Computed values

Hg1 Li1 Na1 Se4 Si1 [I4̄, No. 82] by DFT (PBEsol) -> volume 25.7 Å³ per atom
Cd3HgSe4 [R3m] by PET-OMat-S (machine-learned potential) -> energy of formation -0.51 eV per atom
Cd1 Hf1 Zn1 [P4/nmm, No. 129] by revTPSS -> density of states within about 0.2 eV of the Fermi level 0.475 states/eV per atom
Al1 As1 Ga6 Sb6 [Imm2, No. 44], +1% strain applied along the [100] axis by HISS+SOC -> calculated smallest direct gap 1.164 eV, energy relative to the unstrained cell 0.883 meV/atom, uniaxial stress, positive in tension 1.024 GPa